a-In-Ga-O (cation ratio In:Ga = 1:2), O atom (bonded to 1 In and 2 Ga; 3.64 Å from the defect) at an O vacancy (charge +2; the missing O was bonded to 1 In and 2 Ga; nearest metals Ga at 1.7 Å, Ga at 2.0 Å, In at 2.5 Å, Ga at 3.0 Å and Ga at 3.0 Å) by LAK on r2SCAN geometries (remark: such values missed their lab check; a learned potential made the glass) => ¹⁷O quadrupole coupling C_Q (eQV_zz/h) 4.34 MHz
GaCl<sub>3</sub> on 1 ML H-capped Si(111) (one H atop each top Si), coverage 0.87 per nm², intact by r2SCAN+rVV10 => adsorption-induced deformation energy of the surface 0.06 eV, E(adsorbate in adsorbed geometry) − E(relaxed free adsorbate) 0.15 eV, interaction energy between the distorted adsorbate and distorted surface -0.77 eV, nonlocal dispersion contribution to the adsorption energy -0.26 eV, change in vibrational zero-point energy (ZPE) due to adsorption 0.01 eV, harmonic wavenumber of the highest-frequency adsorbate mode 433 cm-1
NiAl in Pm-3m, cubic, vacancy-mediated Bi diffusion, starting from Bi on Ni's site and a vacancy of Ni, whose lowest pair has Bi moved to Al's site, rich limits set by the pure elements or spontaneous vacancies, ignoring other compounds by optB86b-vdW on r2SCAN geometries (remark: the same calculation in r2SCAN missed its lab check; may not be converged with the cell's size; an upper bound; diffusion in real samples may be far faster) => Ni-rich activation energy for diffusion via equilibrium vacancies 2.70 eV, Al-rich activation energy for diffusion via equilibrium vacancies 1.64 eV
the 180° domain wall on (010) in polar orthorhombic (Pca21) ZrO2, with the tetragonal pattern reversed and the polar layers in register, which is locally Pbca, at -3% biaxial strain across the polar axis by r2SCAN+rVV10 (remark: not checked against measurements) => areal energy density of the domain wall -80.8 mJ/m², areal energy barrier for the whole domain wall to move by one step, oxygen not leaving its cation tetrahedron 364.3 mJ/m², critical field for rigid domain-wall motion at 0 K with oxygen remaining in its cation tetrahedron 20 MV/cm, ΔP across the wall (O staying in its cation tetrahedron) 128.5 μC/cm²
surface step SiHOC(CH<sub>3</sub>)(CHC(CH<sub>3</sub>)(O))* → SiOC(CH<sub>3</sub>)(CHC(CH<sub>3</sub>)(O))* + H* on the Co/Si-terminated CoSi<sub>2</sub>(110) surface by RPBE//rev-vdW-DF2 (remark: not checked against measurements) => ΔE<sub>rxn</sub> (species adsorbed separately) -0.10 eV
amorphous multicomponent oxide with In, Ga and Zn cations in a mole ratio of 3:2:1, O atom (bonded to 3 In and 1 Ga; 2.53 Å from the defect) at an O vacancy holding one H (charge -1; as H on metal; the missing O was bonded to 2 In and 2 Ga; nearest metals Ga at 1.6 Å, In at 2.1 Å, Ga at 2.2 Å, In at 2.8 Å and Zn at 3.4 Å) by DFT (r2SCAN) (remark: such values missed their lab check; a learned potential made the glass; it may ionize in a larger cell; metals trap two of the electrons, and in HSE06 such forms are almost never as stable as charge +1) => ¹⁷O quadrupole coupling C_Q (eQV_zz/h) 2.44 MHz, quadrupolar asymmetry parameter η<sub>Q</sub> 0.38
reactant complex of the gas-phase protolysis MoCp2Cl2 + CH3OH → Mo(CH3O)Cp2Cl + HCl, singlet by PW6B95-D3(BJ)//ωB97X-D3(BJ) (remark: not checked against measurements) => enthalpy relative to the separated reactants at 298 K -39.7 kJ mol⁻¹
amorphous multicomponent oxide with In, Ga and Zn cations in a mole ratio of 4:1:1, O atom (bonded to 3 In and 1 Ga at 1.89 to 2.40 Å), defect-free, quenched sample 6 by r2SCAN with semicore states (remark: such values missed their lab check; a learned potential made the glass) => ¹⁷O quadrupole coupling C_Q (eQV_zz/h) -5.48 MHz
a Ge dangling bond (backed by three Ge) near the interface of GeO2 on Ge(001), 0.9 Å into the Ge from interface 1, total charge 0, reaction: among the atoms of Ge• + NH3, a step that breaks Ge-Ge and N-H and forms Ge-H and Ge-N by RPBE (remark: one path at one site in one model; a more direct path may be much lower; may include a change elsewhere in the stack; more than one step, with one saddle converged; not checked against measurements) => forward energy barrier 2.54 eV
beta-SiC, Mn substitutional on Si (Mn<sub>Si</sub>), 3C polytype, charge -2, spin 5/2, about Td symmetry, nucleus: Si with 4 C at 1.82 to 1.90 Å, 3.08 Å from the atom with the most spin, mean of 12 alike by hybrid DFT (HSE06) (remark: the isotropic part lacks core polarization) => ²⁹Si HFC A<sub>xx</sub> (principal value of smallest magnitude) -4.73 MHz, middle principal silicon-29 HFC value by magnitude -4.98 MHz, largest-magnitude principal component of A(²⁹Si) -6.10 MHz
clean amorphous InGaZnO<sub>4</sub> surface, recoil ejection of Zn from the surface, kick along the outward normal to the Zn atom, which has 3 Zn-O bonds to the surface and lies 1.55 Å below the highest atom, 1.16 nm² cell at 0 K by r2SCAN+rVV10 on r2SCAN geometries (remark: not checked against measurements; a learned potential made the glass) => energy cost of removing a neutral zinc atom with all atomic positions fixed 7.17 eV
clean AlAs(110) surface, reaction NH3(g) → NH2* + H* (dissociative adsorption; NH2 goes to the Al atom and H to the As atom) at two bonded surface atoms (bare Al and bare As), 1.36 nm² cell by r2SCAN+rVV10 (remark: this method missed its lab check on barriers) => E<sub>a</sub> (from the adsorbed state) 1.90 eV, energy of the transition state with respect to the infinitely separated reactants 0.10 eV, activation barrier for the reverse reaction 0.49 eV
amorphous multicomponent oxide with In, Ga and Zn cations in a mole ratio of 3:1:1, metal atom (of those within 4 Å) whose 1s level changes most at interstitial H (charge +1) by HSE06 ΔSCF on r2SCAN geometries (remark: not checked against measurements; a learned potential made the glass; without the cell's charged background, about 0.2 eV higher per unit of positive charge; some sites include a lasting rearrangement of the glass) => Zn 2p binding energy minus its mean value in the defect-free film (averaged over 6 Zn sites) 0.35 eV, minimum Zn 2p core-level shift (CLS) across 6 Zn sites, referenced to the mean Zn binding energy in the defect-free film 0.22 eV, ΔBE(Zn 2p) relative to the Zn mean in the defect-free film (max of 6 Zn sites) 0.52 eV
shorted metal-ferroelectric-metal structure of Pca2_1 Hf<sub>0.5</sub>Zr<sub>0.5</sub>O<sub>2</sub>(111) with Ru(0001) as top and bottom electrodes, 6 cation planes thick, ordered alloy, hcp Ru strained to fit the film, abrupt single-domain model, polarization counted from cubic fluorite, with W in place of the metal of the electrode's first plane at its top interface by LDA on r2SCAN+rVV10 geometries (remark: not checked against measurements; such voltages were far off in lab checks, mostly with the wrong sign) => built-in voltage (Φ<sub>Bn</sub>,top − Φ<sub>Bn</sub>,bottom)/q at D = 0 -0.43 V
a free-standing (111) film of 5 cation layers cut from cubic (fluorite, Fm-3m) CeO2, with 3 × (O replaced by 2 F) on each face per 51 Å² cell by r2SCAN+rVV10 (remark: not checked against measurements) => mean cation–O bond length for 4-coordinate O at the surface 2.37 Å, Bader partial charge averaged over surface oxygen atoms bridging 4 cations -1.14 e
reaction Ru(EtCp)(dmpd)* + O* → Ru(EtCp)* + CH3C(CH2)CHC(CH3)CH2O* on Ru(0001) precovered with 5.0 O per nm², 1.59 nm² cell, dmpd: 2,4-dimethylpentadienyl by harmonic transition-state theory on r2SCAN+rVV10//rev-vdW-DF2 (remark: the same calculation in rev-vdW-DF2 missed its lab check on clean surfaces' barriers; the path may rise further; only an estimate, as no saddle converged; may be too fast, as any rise to the separated fragments isn't counted) => log10 of the forward rate coefficient in s⁻¹ per surface site at 200 °C, for unit coverages of the reactants -19.9, log10 of the forward rate coefficient in s⁻¹ per surface site at 300 °C, for unit coverages of the reactants -14.1, log10 of the forward rate coefficient in s⁻¹ per surface site at 400 °C, for unit coverages of the reactants -10.1
clean Ge(001)-(2×1) surface, reaction Si2Cl6(g) → SiCl3* + SiCl3* (dissociative adsorption; the two halves go to opposite ends of two neighbouring dimers) at whichever two nearby dimer atoms give the lowest path (bare Ge and bare Ge), 2.56 nm² cell by rev-vdW-DF2//r2SCAN+rVV10 (remark: not checked against measurements) => energy of the product relative to the separated reactants -1.89 eV
SiH<sub>2</sub>I on Ni/Si-terminated NiSi(111) with 1.9 Me-amd nm⁻² preadsorbed, 1.54 nm² cell, Me-amd: N,N'-dimethylacetamidinate by RPBE//rev-vdW-DF2 (remark: the same calculation in rev-vdW-DF2 missed its lab check on clean surfaces; the layer rearranges into a higher form than its reference, and a lower one may exist; the search may have missed a lower arrangement of the layer; the clean surface's cell may differ in width) => change in E<sub>ads</sub> with respect to the pristine surface (positive = less strongly bound) 0.27 eV
cubic BAs, Cr interstitial migration, path: the lowest for long-range travel, charge +1 by DFT-PBEsol (remark: not checked against measurements) => migration energy 1.77 eV, migration volume (positive if pressure raises the barrier) 5.5 Å³, biaxial strain sensitivity of the activation energy for migration, (001) plane, tension positive -71 meV/%, min. dE_m/dε over orientations (uniaxial stress ∥ [110], tensile ε > 0) -70 meV/%, max. dE_m/dε over orientations (uniaxial stress ∥ [110], tensile ε > 0) 0 meV/%
interstitial H near the interfaces of the ZrO<sub>2</sub>/SiO<sub>2</sub> stack on Si(001), 2.0 Å into the amorphous ZrO2 from interface 3, the second interface of SiO2 with ZrO2, bonded to 1 O at charge +1, bonded to 2 Zr at charge -1 by DFT (r2SCAN) (remark: one site in one model; shallow levels aren't counted; its depth differs with its charge) => most stable defect charge state with the Fermi energy at the top of the silicon valence band 1 e, stable charge state with the Fermi level at the conduction band minimum of Si -1 e
interstitial C at the coincidence interface of Al3Sc(111) with N-terminated wurtzite AlN(000-1), one solute atom per 1.16 nm², matched at 4:13 surface cells, rotated by 13.9°, AlN strained by 3.2% and 3.2% by RPBE (remark: the same calculation in r2SCAN missed its lab check; an idealized interface, with no sites tried inside the AlN; the conductor would break within itself first; the fracture surfaces are metastable; includes a transfer of charge that parted faces wouldn't have) => free-surface minus interface segregation energy per solute atom (Rice-Wang, negative = embrittling), with the solute on the AlN fracture surface -1.31 eV
one Cd atom on free-standing monolayer 1T-PtSe2 with one Pt vacancy by HSE06+rVV10 on r2SCAN+rVV10 geometries (remark: not checked against measurements; may not be converged; a trap on the path costs more to leave; from below, a trap on the path costs more to leave; leaving the opening costs more) => activation energy for passing through the sheet from below, starting from the landing site 0.99 eV
Ni3Si in Pm-3m, L12 structure, in tension along [111], other stresses relaxed by DFT (r2SCAN) (remark: past the first instability in r2SCAN) => ε<sub>trans</sub> along [1-10] at ε<sub>axial</sub> = +25% -3.3 %, ε<sub>trans</sub> along [1-10] at ε<sub>axial</sub> = +27.5% -3.4 %
β-Ga2O3 in C2/m, Rh on Ga's site, on the Ga site with 6 O neighbours at a mean 2.00 Å, net spin 1 μB at charge +1 and 0 μB at charge 0 by hybrid DFT (HSE06) (remark: the host also self-traps holes; such energies were too low in their lab check) => photon energy of vertical emission on hole capture at charge 0, if radiative 0.77 eV, optical ionization energy (vertical) for hole detrapping from charge +1 2.28 eV